Calculated properties

We ran MN12-SX on Pb6S2SeTe3 (C2/m) (+1.5% biaxial strain in the (001) plane, other dimensions held) and found that its theoretical band gap Eg is 1.40 eV. We ran PBEsol+D3 on Rb2AgAuCl5F (Fmm2) (on the lattice of Cs2AgAuCl5F) and found that its theoretical Eg (direct) is 0.457 eV. When ZnAl2SnN4 (Pm) (-1% biaxial strain in the (001) plane) is calculated with HSE06@PBE, the theoretical Eg (direct) is 2.261 eV. We ran PBEsol on Ta3Ru2CN4 (P3m1) and found that its formation energy from the elements is -0.39 eV per atom. When TaCo3 (P63/mmc) is calculated with BEEF-vdW, the near-Fermi-level density of states (DOS, window half-width ≈ 0.2 eV) is 1.017 states/eV per atom and the relative energy vs. the R-3m polymorph is 7.87 meV/atom. We ran LDA on Al2STe2 (Imm2) and found that its electron band mass is 0.36 m_e. When SrBi2NbO6 (R3) is calculated with SevenNet-0 (machine-learned potential) (remark: doubtful: it relaxed to a cell whose proportions differ from the given one's by over 8%), the average volume per atom is 16.0 Å^3/atom. We ran PBEsol+SOC on CsTiI3 (P63/mmc) and found that its near-Fermi-level density of states (DOS, window half-width ≈ 0.2 eV) is 0.740 states/eV per atom, its largest local spin magnetic moment μ_spin is 1.047 μ_B and its maximum on-site orbital magnetic moment (absolute value) is 0.009 μ_B. When CsCoS2 (R3m) is calculated with MACE-MPA-0 (machine-learned potential), the average volume per atom is 21.1 Å^3/atom. When Cd3Hg2Se5 (Imm2) is calculated with mBEEF (remark: doubtful: it includes the strain energy of another functional's geometry), the formation energy from the elements is -0.49 eV per atom. We ran PBEsol on Fe4Ni8In3Ga (Pm-3m) and found that its near-Fermi-level density of states (DOS, window half-width ≈ 0.4 eV) is 1.015 states/eV per atom, its degree of spin polarisation around EF is -54.88 % and its largest local spin magnetic moment μ_spin is 2.932 μ_B. We ran PBEsol on Zr3Ga5 (Pmmm) and found that its average volume per atom is 17.6 Å^3/atom. When Pd2AgCu3 (Fddd) is calculated with MACE-MPA-0 (machine-learned potential), the lowest optical phonon frequency at Γ (imaginary shown as negative) is 37.46 cm^-1. We ran HSE06+D3(BJ) on C10Br8N2 (P21/c) (at 3 GPa) and found that its theoretical band gap Eg is 3.21 eV. We ran optB88-vdW on NaAc2FeSe6 (Fm-3m) (remark: doubtful) and found that its degree of spin polarisation around EF is -48.85 %. We ran PBEsol+DMFT on Ag4Ru5 (I4/mmm) and found that its theoretical band gap Eg is 0.00 eV.